Simulation summary

| Compound | System | Theory | Remark | E_vac − E_VBM averaged over both surfaces [eV] | Electron affinity E_vac − EC (avg. of both sides) [eV] | Calculated electronic band gap (counting any surface states) [eV] |
|---|---|---|---|---|---|---|
| polar o-phase (Pca21) HfO2 (010) film with 6 layers of metal ions and vacuum on both sides | polar axis along c, clean surfaces | HSE06 on r2SCAN+rVV10 geometries | not checked against measurements; the k-mesh can miss a band edge | 8.16 | 2.75 | 5.40 |